Simulation summary

Formula, Space group, Method, Result
Rb2Pb2Se3, "C2/c, no. 15", DD-RSH-CAM with spin-orbit coupling, calculated energy band gap 1.35 eV
NiPd3S4, "P42/m, no. 84", DFT (r2SCAN), net magnetization 0.00 Bohr magnetons per atom